| Formula | Space group | System | Method | Remark | log₁₀ cv for 50% Br trapping at 100 °C (cv in vacancies per host atom) | log₁₀ cv for 50% Br trapping at 400 °C (cv in vacancies per host atom) | log₁₀ cv for 50% Br trapping at 800 °C (cv in vacancies per host atom) |
|---|---|---|---|---|---|---|---|
| dititanium nitride | P4₂/mnm, No. 136 | Br bound to the Ti vacancy | r2SCAN meta-GGA | not checked against measurements | -47.9 | -26.6 | -16.7 |
| Mo3Si | Pm-3n | Br trapped at a vacancy of Si | r2SCAN+rVV10 on rescaled r2SCAN geometries | not checked against measurements; the small cell strains the interstitial, raising its energy | -114.5 | -63.9 | -40.4 |
| titanium disilicide | Cmcm, No. 63 | Br bound to the Si vacancy, energetically most favorable Si site | PBEsol on rescaled r2SCAN geometries | not checked against measurements; the lowest interstitial has a host atom off its site, which may take a high barrier to reach; includes the vacancy's move to another kind of site | -73.4 | -40.7 | -25.6 |
| OsAl | Pm-3m | Br trapped at a vacancy of Os | r2SCAN+rVV10 on rescaled r2SCAN geometries | not checked against measurements; the small cell strains the interstitial, raising its energy | -85.5 | -47.9 | -30.4 |